DFT results

silylated SiO$_2$ (α-cristobalite, (101) face) with 2.4 –OSi(CH₃)₃ and 2.4 residual OH per nm², C atom (in a molecule with no bond to the surface; bonded to 2 H, O and C) of intact adsorbed EtOH, coverage 0.61 × 10¹⁴ cm⁻² | r2SCAN ΔSCF on r2SCAN+rVV10 geometries (remark: not checked against measurements; one of several forms of this termination) | core-level C 1s binding-energy shift (relative to C bonded to 2 H, O and C in gaseous EtOH) -1.10 eV | initial-state part of the C 1s shift (relative to C bonded to 2 H, O and C in gaseous EtOH) 0.00 eV | final-state (screening) part of the C 1s shift (relative to C bonded to 2 H, O and C in gaseous EtOH) -1.10 eV
HfSiO4 (space group I41/amd), vacancy of Hf, charge -3, spin 1/2, about Cs symmetry, nucleus: Si with 4 O at 1.58 to 1.66 Å, 3.24 Å from the atom with the most spin | PBEsol on HSE06 geometries (remark: this charge is never the stable one) | atomic spin population (Voronoi partitioning) -0.002 electrons
aniline adsorbed on bare TiN(111), ending in Ti, coverage 1.08 per nm², intact | vdW-DF2 (remark: the same calculation in r2SCAN+rVV10 missed its lab check; the program warned about an electronic state) | adsorption energy E$_{ads}$ (negative = exothermic) -2.60 eV
tetragonal TiPbO$_3$, cobalt replacing titanium (Co$_{\mathrm{Ti}}$), at the chemical-potential limit giving the lowest formation energy, Δμ(Co) = -1.77 eV, Δμ(Ti) = -8.05 eV (elemental references) | r2SCAN with HSE06 band edges (remark: not checked against measurements) | formation energy in the +1 charge state with the Fermi level at the valence band maximum 1.41 eV | formation energy in the 0 charge state with the Fermi level at the valence band maximum 1.41 eV | formation energy in the -1 charge state with the Fermi level at the valence band maximum 1.77 eV | formation energy in the -2 charge state with the Fermi level at the valence band maximum 3.43 eV | energy of defect formation with the Fermi level at the gap centre 0.25 eV
antipolar orthorhombic (Pbca) Hf0.5Zr0.5O2 with Y on 18.8% of the cation sites and compensating vacancies on 4.69% of the O sites, stress-free, one quasi-random Hf13Zr13Y6O61 cell | r2SCAN+rVV10 (remark: not checked against measurements; the polar phase is strongly distorted; a more distorted form of the stress-free polar phase is lower; the antipolar phase is strongly distorted; a more distorted form of the stress-free antipolar phase is lower) | energy above the polar orthorhombic phase (Pca2_1) -24.3 meV per formula unit
amorphous Al$_2$O$_3$ with 7.2 OH per 100 Å² of surface, reaction O-H* + WCl5 → O-WCl4* + HCl at a full inhibitor layer of aniline (bound by aniline + OH* → C6H6N* + H2O; 4.5 per nm²), less one molecule per cell,, 1.11 nm² supercell | r2SCAN+rVV10 (remark: a surface atom is drawn up, over an unknown barrier; an unconfirmed saddle; one patch of a glass that a learned potential made; the slab has a lower form) | Bader charge on the reacting O atom in the transition state -1.37 e | Bader charge on the reacting H atom in the transition state 0.47 e | Bader charge on the reacting W atom in the transition state 2.33 e | Bader charge on the reacting Cl atom in the transition state -0.56 e
a-InGaZnO (In:Ga:Zn = 2:1:1), In atom (with a share of the trapped electrons; neighbours O at 2.14, 2.28 and 2.31 Å; nearest metal In at 3.00 Å; 2.92 Å from the defect) at an O vacancy holding one H (charge -1; as H on metal; the missing O was bonded to 4 In; nearest metals In at 1.9 Å, In at 2.4 Å, In at 2.7 Å, In at 2.9 Å and In at 3.5 Å) | HSE06 ΔSCF on r2SCAN geometries (remark: not checked against measurements; a learned potential made the glass; it may ionize in a larger cell; metals trap two of the electrons, and in HSE06 such forms are almost never as stable as charge +1; without the cell's charged background, about 0.2 eV higher per unit of positive charge) | In 3d core-level binding energy shift relative to the In average in the defect-free film -0.87 eV
O vacancy decorated with 2 F atoms near the amorphous SiO$_2$/amorphous InGaZnO$_4$ interface, depth in a-InGaZnO$_4$ = 0.8 Å, relative to interface 1 | r2SCAN (remark: one site in one model; includes a wider rearrangement of the stack; the same calculation in HSE06 missed its lab check) | trap energy E$_T$ − E$_V$ for the +2/0 transition, with respect to the a-InGaZnO$_4$ valence band 0.18 eV